Compound, Symmetry, Case, Method, Remark, Result
Ru6ZnSi, P4/mmm, on the lattice of Fe6ZnSi, PET-OMat-S (machine-learned potential), doubtful: it relaxed to a cell whose proportions differ from the given one's by over 8%, min. optical phonon freq. at Γ (imag. as negative) -67.33 1/cm
Mo2Zr2CN, P2/m, -, DFT (PBEsol), -, min. optical phonon freq. at Γ (imag. as negative) 122.0 1/cm; EPC constant λ 0.341; electron mean free path at 300 K 6.428 nm
ScNiF6, R-3, at 1.5 GPa, PET-OMat-S (machine-learned potential), -, min. optical phonon freq. at Γ (imag. as negative) 128.0 1/cm
Zn2Ni3Y, P6/mmm, -, DFT (r2SCAN), -, min. optical phonon freq. at Γ (imag. as negative) -35.41 1/cm
CdHg4Se2Te3, Imm2, in the unit cell of Hg4ZnSe2Te3, PET-OMat-S (machine-learned potential), -, min. optical phonon freq. at Γ (imag. as negative) 15.35 1/cm
SnCu2Te3, Imm2, at 4.5 GPa, PET-OMat-S (machine-learned potential), -, min. optical phonon freq. at Γ (imag. as negative) 34.57 1/cm
Au2IrRu, I-4m2, -, hybrid DFT (HSE06), -, min. optical phonon freq. at Γ (imag. as negative) 122.9 1/cm
PdLa2Si3, Pmm2, -, DFT (PBEsol), -, min. optical phonon freq. at Γ (imag. as negative) 90.38 1/cm
BaGeAs2O8, C2/m, "-3% biaxial strain parallel to (001), zero out-of-plane strain", DFT (r2SCAN), -, min. optical phonon freq. at Γ (imag. as negative) 82.66 1/cm; mean clamped-ion dielectric constant 3.161; directionally averaged long-wavelength refractive index 1.778
InPt5Ge, P4/mmm, -, DFT (PBEsol), -, min. optical phonon freq. at Γ (imag. as negative) 68.62 1/cm; e-ph resistivity at 300 K (I ∥ ab) 17.51 uOhm cm; ρ_ph(300 K) along c 18.15 uOhm cm; EPC constant λ 0.298; electron mean free path at 300 K 9.713 nm
La2AgAuIn2Ga4, C2, +0.8% biaxial strain in the (001) plane, PET-OMat-S (machine-learned potential), -, min. optical phonon freq. at Γ (imag. as negative) 36.91 1/cm
GaTiMg2, P4/mmm, -, MACE-MPA-0 (machine-learned potential), -, min. optical phonon freq. at Γ (imag. as negative) 132.1 1/cm
Ge2STe, Cm, "+1.5% biaxial strain parallel to (100), zero out-of-plane strain", SevenNet-l3i5 (machine-learned potential), doubtful: it relaxed to a cell whose proportions differ from the given one's by over 8%, min. optical phonon freq. at Γ (imag. as negative) 48.07 1/cm
RhVSb, F-43m, at 2.5 GPa, DFT (r2SCAN), -, min. optical phonon freq. at Γ (imag. as negative) 206.4 1/cm
PbSnSi2S6, P312, -, r²SCAN+rVV10, -, min. optical phonon freq. at Γ (imag. as negative) 35.15 1/cm
LuCu4In, F-43m, +2.4% biaxial strain in the (001) plane, hybrid DFT (HSE06), -, min. optical phonon freq. at Γ (imag. as negative) 99.65 1/cm